First-principles data

compound & space group & system & method & average Al–O bond length over 4 bonds to the defect Al [Å] & net spin magnetic moment [Bohr magnetons] \\
\hline
wurtzite ZnO & P63mc & Ag on Zn's site next to Al on Zn's site, charge 0, C1 symmetry & r2SCAN & 1.782 & 0 \\